Computed values

## RbCO2N5 in Cc, monoclinic
r2SCAN+rVV10 results
lowest optical vibration at Γ: 38 cm⁻¹
highest vibration at Γ, with the longitudinal shift: 1572 cm⁻¹

## Gd5Y3O12 in I2_12_12_1, orthorhombic
r2SCAN meta-GGA results
lowest optical vibration at Γ: 95 cm⁻¹